[r²SCAN+rVV10] ZnO (10-10) on LaBO3 (101): work of separation = 1.11 J/m², shortest distance across = 1.99 Å, interface dipole = 0.87 eV
[r²SCAN with HSE06 band edges] OsB2 on GaN(0001) (remark: this method failed its lab check): electron barrier = 0.46 eV, hole barrier = 2.69 eV
[HSE06+SOC] ZnS0.4375Se0.1875Te0.375/Zn0.5Cd0.5S0.9375Se0.0625 heterostructure on a (001) GaAs substrate: electron barrier from the first layer into the second = -0.664 eV, hole barrier from the first layer into the second = 1.060 eV, calculated first layer's gap = 2.097 eV, calculated second layer's gap = 2.493 eV
[r²SCAN+rVV10 with HSE06 band edges] Ia-3 Dy2O3(110) on F-43m CdS(110) (remark: 4f levels left out): valence offset (film less substrate) = -0.88 eV, conduction offset (film less substrate) = 2.50 eV